DFT results

Compound & System & Functional & Remark & Result \\
\hline
non-crystalline InGaZnO$_4$ formed by cooling at 270 kelvin per picosecond & O atom (bonded to 1 In and 2 Ga at 1.85 to 2.24 Å), pristine structure from quench run 8 & r2SCAN with semicore states & such values missed their lab check; a learned potential made the glass & C_Q(¹⁷O) 5.33 MHz \\
amorphous In$_2$O$_3$ & O atom (bonded to 4 In; 3.62 Å from the defect) at interstitial H (charge +1; as a hydroxyl; nearest metals In at 2.5 Å, In at 2.6 Å, In at 2.9 Å, In at 3.1 Å and In at 3.3 Å) & r2SCAN & such values missed their lab check; a learned potential made the glass; the structure isn't a minimum in HSE06 & C_Q(¹⁷O) -1.84 MHz; asymmetry η$_Q$ of the quadrupole coupling tensor 0.48 \\
non-crystalline In-Zn oxide of metal composition In:Zn = 1:1 & O atom (bonded to 3 In and 1 Zn; 3.08 Å from the defect) at interstitial H (charge +1; as a hydroxyl; nearest metals In at 2.6 Å, Zn at 2.6 Å, In at 2.7 Å, In at 2.9 Å and In at 3.0 Å) & LAK on r2SCAN geometries & such values missed their lab check; a learned potential made the glass; includes a lasting rearrangement of the glass & C_Q(¹⁷O) 2.84 MHz \\
non-crystalline In-Zn oxide of metal composition In:Zn = 1:3 & O atom (bonded to 2 In and 2 Zn; 2.87 Å from the defect) at interstitial H (charge -1; as a hydroxyl; nearest metals Zn at 2.6 Å, In at 2.7 Å, In at 2.8 Å, Zn at 2.9 Å and Zn at 2.9 Å) & r2SCAN & such values missed their lab check; a learned potential made the glass; it may ionize in a larger cell; metals trap two of the electrons, and in HSE06 such forms are almost never as stable as charge +1; the sign means little, as η is near 1 & C_Q(¹⁷O) 2.03 MHz; asymmetry η$_Q$ of the quadrupole coupling tensor 0.90 \\
amorphous phase of In-Ga-Zn-O with 4:2:3 cation stoichiometry & O atom (bonded to 1 Ga and 2 Zn; 3.10 Å from the defect) at an O vacancy holding one H (charge -1; as H on metal; the missing O was bonded to 2 In and 2 Zn; nearest metals Zn at 1.8 Å, Zn at 1.9 Å, In at 2.1 Å, In at 2.5 Å and Zn at 3.6 Å) & HSE06 on r2SCAN geometries & such values missed their lab check; a learned potential made the glass; it may ionize in a larger cell; metals trap two of the electrons, and in HSE06 such forms are almost never as stable as charge +1 & C_Q(¹⁷O) 4.57 MHz \\
amorphous phase of In-Ga-Zn-O with 5:1:6 cation stoichiometry & O atom (bonded to 1 In, 1 Ga and 1 Zn; to 2 In, 1 Ga and 1 Zn without the defect; 2.53 Å from the defect) at an O vacancy (charge 0; the missing O was bonded to 2 In and 1 Ga; nearest metals Ga at 1.5 Å, In at 1.8 Å, Zn at 3.2 Å, In at 3.3 Å and Zn at 3.4 Å) & LAK on r2SCAN geometries & such values missed their lab check; a learned potential made the glass; includes a lasting rearrangement of the glass & C_Q(¹⁷O) 4.26 MHz \\
non-crystalline In-Ga oxide of metal composition In:Ga = 1:5 & O atom (neighbours Ga at 1.84 Å (which has 4 O), Ga at 1.88 Å (3 O), In at 2.14 Å (5 O); 2.81 Å from the defect) at interstitial H (charge -1; as H on metal; nearest metals Ga at 1.5 Å, Ga at 2.8 Å, Ga at 3.1 Å, Ga at 3.3 Å and In at 3.4 Å) & r2SCAN & such values missed their lab check; a learned potential made the glass; usually not the lowest form at this charge & C_Q(¹⁷O) 5.22 MHz; asymmetry η$_Q$ of the quadrupole coupling tensor 0.41 \\
amorphous In-Ga-Zn oxide (In:Ga:Zn = 3:1:2) & O atom (bonded to 2 In and 2 Zn at 1.95 to 2.17 Å), defect-free, quenched sample 7 & r2SCAN & such values missed their lab check; a learned potential made the glass & C_Q(¹⁷O) 1.54 MHz; asymmetry η$_Q$ of the quadrupole coupling tensor 0.26 \\